Calculated properties

In2O in Pn-3m, no. 224
functional: revPBE
remark: without LO-TO splitting
highest zone-center phonon frequency: 224 cm⁻¹

ordered Cd0.5Hg0.5Te in P-4m2, no. 115
functional: r2SCANh
calculated band gap: 0.63 eV

cubic MoC in Fm-3m
functional: optB86b-vdW
density of states within about 0.2 eV of the Fermi level: 0.640 states/eV per atom
mean Fermi velocity: 5.801 10⁵ m/s

GeSb in F-43m, no. 216
functional: LDA
density of states at the Fermi level: 1.166 states/eV per atom
mean Fermi velocity: 4.702 10⁵ m/s

PtPdNi2Ge4 in Pm, no. 6, under biaxial strain of +2% in the (001) plane
functional: r²SCAN
energy relative to the unstrained cell: 7.726 meV/atom
mean in-plane stress, positive in tension: 4.043 GPa

ordered Ta0.2Nb0.8N in Amm2, no. 38
functional: PBEsol
density of states within about 0.2 eV of the Fermi level: 0.102 states/eV per atom

cubic Ti3Sb
functional: PBE
density of states within about 0.2 eV of the Fermi level: 1.705 states/eV per atom

Co3Ni3Cd2N2 in P4mm, no. 99
functional: PET-OMat-S (machine-learned potential)
formation energy: -0.04 eV per atom